{"formula": "LaPt2ZnAg", "sg": "#22", "xc": "PBEsol", "density of electronic states g(E) within roughly 0.4 eV on either side of the Fermi level [states/eV per atom]": 0.424, "highest zone-center phonon frequency of the computed cell [1/cm]": 188.5, "excess enthalpy over a mechanical mixture of I4/mmm LaPt2Zn2 and I4/mmm LaPt2Ag2 [meV atom⁻¹]": 22.5}
{"formula": "312 MAX phase Ti3C2Sn", "xc": "r2SCAN", "mean atomic volume [Å3/atom]": 13.3}
{"formula": "AlGeO3", "sg": "#162", "xc": "LDA", "ΔH_f [eV per atom]": -2.57}
{"formula": "GeTi3O8", "sg": "#10", "xc": "PBEsol", "incompressibility [GPa]": 227}